With r²SCAN, we obtain for K2Li3InO4 in P-1 a formation energy of -1.79 eV/atom. Calculations on Cs₃K₂ThP₃ in C2/m, #12 with r²SCAN yield a formation energy of -0.70 eV/atom.